InGa$_{4}$AlN$_{6}$ (indium gallium aluminum nitride) (P3) by PBEsol → harmonic mean of the directional hole effective masses 0.428 m₀
K$_{2}$HgTe$_{2}$ (potassium mercury telluride) (C2/m) by r2SCAN → harmonic mean of the directional hole effective masses 1.294 m₀
Rb2Li2PbO4 (C2/m) by EV93 → harmonic mean of the directional hole effective masses 2.345 m₀
LiMnCl$_{3}$ (lithium manganese chloride) (R$\bar{3}$) by r2SCAN+rVV10 (remark: doubtful) → harmonic mean of the directional hole effective masses 2.425 m₀
Bi$_{3}$SbO$_{2}$S$_{4}$ (Cm) by r2SCAN (remark: doubtful) → harmonic mean of the directional hole effective masses 2.015 m₀
AgNaTeI$_{6}$ (R3) by HSE06+D3 (remark: doubtful) → harmonic mean of the directional hole effective masses 1.718 m₀
MoTe$_{2}$ (molybdenum telluride) (P$\bar{6}$m2), nanosheet, 2L by rVV10 (remark: doubtful) → harmonic mean of the directional hole effective masses 4.888 m₀
BiSbSTe$_{2}$ (Cm) by SCAN → harmonic mean of the directional hole effective masses 0.238 m₀